orthorhombic Sr2Mg4Bi3Sb (Amm2) by HSE06 hybrid DFT → mean Sb–neighbor distance (4 nearest neighbors) 2.885 Å
monoclinic MgSiPSb (Cc) by r2SCAN meta-GGA → mean Sb–neighbor distance (4 nearest neighbors) 2.697 Å
monoclinic ordered Ga0.25Al0.75As0.5Sb0.5 (Cm) by r2SCAN meta-GGA → mean Sb–neighbor distance (4 nearest neighbors) 2.621 Å
orthorhombic ordered CaCuSb0.5As0.5 (Imma) by r2SCAN meta-GGA → mean Sb–neighbor distance (4 nearest neighbors) 2.740 Å
monoclinic In4Al2NSb3As2 (Pm) by r2SCAN meta-GGA → mean Sb–neighbor distance (4 nearest neighbors) 2.758 Å, mean As–neighbor distance (4 nearest neighbors) 2.566 Å
monoclinic B5N2Sb2As (Cm) by r2SCAN meta-GGA → mean Sb–neighbor distance (4 nearest neighbors) 2.212 Å
monoclinic ordered In0.25Ga0.25Al0.5Sb (Cm) by r2SCAN meta-GGA → mean Sb–neighbor distance (4 nearest neighbors) 2.711 Å
In5N2PSb2 (Cm) by r2SCAN meta-GGA → mean Sb–neighbor distance (4 nearest neighbors) 2.782 Å